Within hybrid DFT (HSE06), Pb$_2$K$_2$Ge$_2$O$_7$ (space group P-3, No. 147) is found to have a ΔE$_f$ of -1.62 eV per atom.
Within PET-OMat-S (machine-learned potential), lithium tetraselenophosphate (Li$_3$PSe$_4$) (space group Pmn2$_1$, No. 31) is found to have a ΔE$_f$ of -0.78 eV per atom.
A (110) surface slab of CuAuLa$_2$ (around 8 Å in thickness, indices relative to the ordered structure's axes, outermost Au exchanged for Pt) was studied in DFT (r2SCAN), where its density of states within about 0.2 eV of the Fermi energy equals 0.790 states/eV per atom.
Sr$_4$CaCdPNBi$_2$ (space group P4mm, No. 99) was studied in DFT (r2SCAN), where its θ$_D$ from elastic constants equals 233.7 K.
Within DFT (LDA), substitutional Fe on the In site in zinc-blende indium phosphide (space group F-43m, No. 216) (1 out of 16) (remark: doubtful: it includes the strain energy of another functional's geometry) is found to have an energy of substitution of 2.41 eV.
Within DFT (PBEsol), substitutional Cu on the Ir site (site 2 of 2) in Ir$_6$MoV (space group P-6m2, No. 187) (16.7% Cu substitution) is found to have a density of states within about 0.4 eV of the Fermi energy of 0.700 states/eV per atom.
Within hybrid DFT (HSE06), the (010) face of RuTi$_3$Zr$_2$N$_6$ (space group C2/m, No. 12) (d$_{slab}$ = 13.8 Å) is found to have a computed energy gap of 0.00 eV.
Within DFT (r2SCAN), ordered Ge$_{1.5}$Si$_{1.5}$N$_4$ (space group Cc, No. 9) is found to have an orientationally averaged electronic relative permittivity ε$_r$,∞ of 4.369 and an orientationally averaged refractive index in the long-wavelength limit of 2.090.
Within DFT (LDA), the (11-20) face of CoTiSi$_4$ (space group R-3m, No. 166) (d$_{slab}$ = 5.4 Å) (remark: doubtful: it includes the strain energy of another functional's geometry) is found to have a surface energy of 2.01 J/m2.
Within DFT (r2SCAN), a neutral Hf-site vacancy (3-fold site) in Hf$_4$C$_3$S (space group R-3m, No. 166) (supercell of 32 atoms) is found to have a density of states within about 0.4 eV of the Fermi energy of 0.130 states/eV per atom.
Within DFT (r2SCAN), substitutional Rb on the Li site (3-fold site) in anticotunnite lithium oxide (1 out of 32) is found to have an energy of substitution of 4.02 eV.
The (001) face of IrPTe (space group Pbca, No. 61) (d$_{slab}$ = 6.1 Å) was studied in hybrid DFT (HSE06), where its CBM depth below vacuum equals 4.02 eV.
Within DFT (r2SCAN), SnCu$_2$In$_2$ (space group C2/c, No. 15) is found to have a bulk modulus B of 71 GPa.
Within DD-r2SCANH, substitutional Mg on the Tl site in SnTlBr$_3$ (space group R3c, No. 161) (1 out of 6) (remark: doubtful: the moment doesn't fit the electron count, so bands are partly filled on this k-mesh) is found to have a computed largest spacing between adjacent energy levels near the Fermi level of 1.802 eV, a computed electronic gap between occupied and empty levels of 0.000 eV, a M$_{tot}$ per cell of 0.500 μ_B and a maximum atom-resolved spin moment of 0.072 μ_B.
Within r2SCAN+SOC, BiMg$_2$O$_4$ (space group I4$_1$/amd, No. 141) is found to have a density of states within about 0.4 eV of the Fermi energy of 0.278 states/eV per atom.
Within AM05, a neutral Cu-on-Y antisite defect in CuY$_2$Mg$_2$ (space group C2/c, No. 15) (30-atom cell, μ$_i$ = μ$_i$(pure element)) (remark: doubtful: it includes the strain energy of another functional's geometry) is found to have a defect formation energy of 1.21 eV.